Computed values

W substituting for Nb (site 2 of 2) in HfNb2Mo3N6 (space group P312) (1 in 6) was studied in WC, where its electronic density of states near the Fermi level (within about 0.4 eV) equals 0.394 states/eV per atom.

Within HSE06, RhPd$_{8}$ (space group I4/mmm, No. 139) is found to have an electronic density of states near the Fermi level (within about 0.4 eV) of 1.284 states/eV per atom.

A neutral S vacancy (site 4 of 7) in W3VS7Se (space group Pm) (24-atom cell) was studied in GFN1-xTB (tight binding) (remark: doubtful: it relaxed to a cell whose proportions differ from the given one's by over 8%), where its electronic density of states near the Fermi level (within about 0.4 eV) equals 0.455 states/eV per atom.

Within r²SCAN, Sr$_{3}$CaFe$_{4}$O$_{12}$ (space group Amm2, No. 38) is found to have an electronic density of states near the Fermi level (within about 0.4 eV) of 0.158 states/eV per atom, a spin polarisation of the electronic states near the Fermi level of 3.62 % and a highest spin magnetic moment among all atomic sites of 3.261 μB.